CdCu2S4Si in Pmn21
functional: the study of doping limits (r2SCAN, against HSE06's band edges)
CBM energy minus n-type Fermi-level pinning energy: 0.96 eV
p-type Fermi-level pinning energy above the valence-band maximum: 0.12 eV

AgCd2GaS4 in Pmn21
functional: the study of doping limits (r2SCAN, against HSE06's band edges)
CBM energy minus n-type Fermi-level pinning energy: 0.25 eV
p-type Fermi-level pinning energy above the valence-band maximum: 0.70 eV
lower of the two doping limits, each measured into the gap from its band edge: 0.25 eV

ZrOS in P213
functional: the study of doping limits (r2SCAN, against HSE06's band edges)
CBM energy minus n-type Fermi-level pinning energy: -0.21 eV
p-type Fermi-level pinning energy above the valence-band maximum: 0.52 eV

As4Nd2O9 in P-1
functional: the study of doping limits (r2SCAN, against HSE06's band edges)
CBM energy minus n-type Fermi-level pinning energy: 1.54 eV

RbCu2I3 in Cmcm
functional: the study of doping limits (r2SCAN+rVV10, against HSE06's band edges)
CBM energy minus n-type Fermi-level pinning energy: 2.46 eV

Cd3BeS4 in I-42m
functional: the study of doping limits (r2SCAN, against HSE06's band edges)
CBM energy minus n-type Fermi-level pinning energy: -0.34 eV

B4Mg in Pnma
functional: the study of doping limits (r2SCAN, against HSE06's band edges)
CBM energy minus n-type Fermi-level pinning energy: 0.14 eV
p-type Fermi-level pinning energy above the valence-band maximum: -1.90 eV

AgInSeTe in I212121
functional: the study of doping limits (r2SCAN+rVV10, against HSE06's band edges)
CBM energy minus n-type Fermi-level pinning energy: 0.04 eV
p-type Fermi-level pinning energy above the valence-band maximum: 0.08 eV
max(n-type doping limit below CBM, p-type doping limit above VBM): 0.08 eV

MgTe3Zn2 in Cc
functional: the study of doping limits (r2SCAN+rVV10, against HSE06's band edges)
CBM energy minus n-type Fermi-level pinning energy: 0.499 eV
p-type Fermi-level pinning energy above the valence-band maximum: -0.22 eV

ordered Cd0.5Zn0.5Se0.5S0.5 in R3m
functional: the study of doping limits (r2SCAN, against HSE06's band edges)
CBM energy minus n-type Fermi-level pinning energy: -0.50 eV
p-type Fermi-level pinning energy above the valence-band maximum: -0.39 eV

CuPt-ordered Ga0.5Al0.5As
functional: the study of doping limits (r2SCAN, against HSE06's band edges)
CBM energy minus n-type Fermi-level pinning energy: -0.34 eV
p-type Fermi-level pinning energy above the valence-band maximum: -0.51 eV

chalcopyrite CdGeP2 in I-42d
functional: the study of doping limits (r2SCAN, against HSE06's band edges)
CBM energy minus n-type Fermi-level pinning energy: 0.013 eV
p-type Fermi-level pinning energy above the valence-band maximum: -0.07 eV

BiRbTe3Zn in Cmcm
functional: the study of doping limits (r2SCAN+rVV10, against HSE06's band edges)
CBM energy minus n-type Fermi-level pinning energy: -0.27 eV

La2O5Pd2 in P42/m
functional: the study of doping limits (r2SCAN, against HSE06's band edges)
CBM energy minus n-type Fermi-level pinning energy: 0.615 eV
p-type Fermi-level pinning energy above the valence-band maximum: 0.02 eV

hexagonal GeSb4Te7 in P-3m1
functional: the study of doping limits (r2SCAN+rVV10, against HSE06's band edges)
CBM energy minus n-type Fermi-level pinning energy: 0.532 eV
p-type Fermi-level pinning energy above the valence-band maximum: -0.08 eV

CaGeSr in Pnma
functional: the study of doping limits (r2SCAN, against HSE06's band edges)
CBM energy minus n-type Fermi-level pinning energy: -0.627 eV
p-type Fermi-level pinning energy above the valence-band maximum: -0.44 eV

Ag2CuSbS4 in Pmn21
functional: the study of doping limits (r2SCAN, against HSE06's band edges)
CBM energy minus n-type Fermi-level pinning energy: -0.04 eV

zinc blende MgSe in F-43m
functional: the study of doping limits (r2SCAN+rVV10, against HSE06's band edges)
CBM energy minus n-type Fermi-level pinning energy: -0.70 eV
p-type Fermi-level pinning energy above the valence-band maximum: 0.41 eV
lower of the two doping limits, each measured into the gap from its band edge: -0.70 eV

SbTe6Tl9 in I4
functional: the study of doping limits (r2SCAN+rVV10, against HSE06's band edges)
CBM energy minus n-type Fermi-level pinning energy: 0.47 eV
p-type Fermi-level pinning energy above the valence-band maximum: -0.22 eV

MgO3Zr in R3c
functional: the study of doping limits (r2SCAN, against HSE06's band edges)
CBM energy minus n-type Fermi-level pinning energy: 0.986 eV
p-type Fermi-level pinning energy above the valence-band maximum: 2.22 eV

Ruddlesden–Popper Ba3O7Zr2
functional: the study of doping limits (r2SCAN+rVV10, against HSE06's band edges)
CBM energy minus n-type Fermi-level pinning energy: -0.53 eV
p-type Fermi-level pinning energy above the valence-band maximum: 0.91 eV

chalcopyrite AgAlS2 in I-42d
functional: the study of doping limits (r2SCAN, against HSE06's band edges)
CBM energy minus n-type Fermi-level pinning energy: 1.14 eV
p-type Fermi-level pinning energy above the valence-band maximum: -0.04 eV
lower of the two doping limits, each measured into the gap from its band edge: -0.04 eV

CuK2Sb in Cmcm
functional: the study of doping limits (r2SCAN+rVV10, against HSE06's band edges)
CBM energy minus n-type Fermi-level pinning energy: 0.37 eV

ZnIn2SnP4 in I-42m
functional: the study of doping limits (r2SCAN+rVV10, against HSE06's band edges)
CBM energy minus n-type Fermi-level pinning energy: 0.28 eV
p-type Fermi-level pinning energy above the valence-band maximum: 0.35 eV